Calculated properties

| compound | symmetry | theory | result |
|---|---|---|---|
| LaMg4Rh2 | No. 136 | r2SCAN | R(450 nm) 57 %; R(550 nm) 60 %; R(633 nm) 64 %; R(650 nm) 65 % |
| Sr3TaP4 | No. 62 | r2SCAN+rVV10 | 4d-projected local density of states at the Fermi level per eV per strontium atom 0.042; 5d-projected local density of states at the Fermi level per eV per tantalum atom 0.20; 3p-projected local density of states at the Fermi level per eV per phosphorus atom 0.070 |
| CaNb2Al4 | No. 139 | r2SCAN | CIELAB lightness L* 76; CIE 1976 a* coordinate 2; b* (CIELAB color) 4; CIELAB chroma C* 4 |
| MoCr2 | No. 227 | r2SCAN | atomic volume 12.9 Å³ per atom |
| Sc4CuAu3 | No. 166 | r2SCAN | interband imaginary permittivity ε″ at 3 eV 7.7; interband imaginary permittivity ε″ at 5 eV 7.9 |
| La3RhGa3Sn2 | No. 189 | r2SCAN | average net Bader charge per La atom 1.39 e; average net Bader charge per Rh atom -1.10 e; average net Bader charge per Ga atom -0.21 e; average net Bader charge per Sn atom -1.20 e |
| Y6CuSe5 | No. 12 | r2SCAN | interband imaginary permittivity ε″ at 0.5 eV 33; interband imaginary permittivity ε″ at 0.75 eV 32; interband imaginary permittivity ε″ at 1 eV 26; interband imaginary permittivity ε″ at 1.25 eV 18; interband imaginary permittivity ε″ at 1.5 eV 12; interband imaginary permittivity ε″ at 2 eV 6.8 |
| CaZn2Ge2 | No. 129 | r2SCAN | CIELAB lightness L* 76; CIE 1976 a* coordinate 0.00; b* (CIELAB color) -7; CIELAB chroma C* 7 |
| MgIrPdSn | No. 216 | r2SCAN | 400–700 nm absorption cross section per volume of a sphere in water in the small-particle limit 25 μm²/μm³; 700–1350 nm absorption cross section per volume of a sphere in water in the small-particle limit 6.7 μm²/μm³ |
| kappa-Hf9Mo4As | - | r2SCAN | atomic volume 20.1 Å³ per atom |
| ScCoPtIn | No. 216 | r2SCAN | real permittivity ε′ at 633 nm 1.6; imaginary part of the dielectric constant at a wavelength of 633 nm 15 |
| HfTiRu | No. 38 | r2SCAN | 5d-projected local density of states at the Fermi level per eV per hafnium atom 0.63; 3d-projected local density of states at the Fermi level per eV per titanium atom 0.92; 4d-projected local density of states at the Fermi level per eV per ruthenium atom 0.23 |